First-principles data

monoclinic Cd₂SeO (space group Cm) by DFT-r2SCAN => arithmetic mean of the Voigt and Reuss shear moduli 11.99 GPa, Hill-averaged Young's modulus 33.74 GPa, highest Γ-point phonon frequency of the simulation cell 426.1 cm^-1, Poisson's ratio ν_H in the Hill approximation 0.407, polycrystalline longitudinal elastic wave velocity v_l 3.467 km/s, aggregate shear-wave velocity V_S 1.375 km/s